Simulation summary

Sc3RuGa2 (P4/mmm) by r²SCAN => average atomic basin volume of scandium from Bader analysis 11.3 Å³, average atomic basin volume of ruthenium from Bader analysis 24.4 Å³, average atomic basin volume of gallium from Bader analysis 24.4 Å³
La2RhPt3Sb4 (P-4m2) by r²SCAN => ρλ along the worst axis 41.2 ×10⁻¹⁶ Ω m²
Sc3IrSi3 (Pnma) by r²SCAN => ħω_p 1.65 eV, Fermi-surface rms average of v_F 1.85 ×10⁵ m/s, ρλ 39.1 ×10⁻¹⁶ Ω m², minimum plasma frequency 1.61 eV, maximum plasma frequency 1.72 eV, ρλ product along the best axis 38.0 ×10⁻¹⁶ Ω m²
CaYAgIn (F-43m) by r²SCAN => L* 72, CIELAB red-green coordinate a* 1, b* coordinate in CIELAB colour space -2, metric chroma C*_ab 3
BaAu3As3 (Pm-3n) by r2SCAN+rVV10 => DOS(E_F) (with SOC) 0.32 per eV per atom
SrAm3V4O16 (P-4m2) by r²SCAN => net magnetization 0.2 Bohr magnetons per atom
MnRuAs6 (C2/m) by r²SCAN => distance between the nearest ruthenium and arsenic atoms 2.44 angstrom, minimum As–As interatomic distance 2.48 angstrom, distance between the nearest manganese and arsenic atoms 2.50 angstrom
Nb2WCr (P4/mmm) by r²SCAN => DOS(E_F) (with SOC) 0.73 per eV per atom, cohesive energy E_c including the spin-orbit interaction 5.84 eV per atom
Tl3PbCd2F9 (P-3m1) by r²SCAN => energy spacing of the two uppermost valence bands 1.09 eV
Mo3S7Cl4 (P21/c) by r2SCAN+rVV10 => ΔE_f -0.9 eV per atom
Sr2Pd2GaAl (Ibam) by r²SCAN => imaginary dielectric function ε_2 (interband only) at 0.5 eV 57, imaginary dielectric function ε_2 (interband only) at 0.75 eV 46, imaginary dielectric function ε_2 (interband only) at 1 eV 17, imaginary dielectric function ε_2 (interband only) at 1.25 eV 12, imaginary dielectric function ε_2 (interband only) at 1.5 eV 13, imaginary dielectric function ε_2 (interband only) at 2 eV 14
Ta2B (I4/mcm) by r²SCAN => ρλ along the worst axis 18.3 ×10⁻¹⁶ Ω m²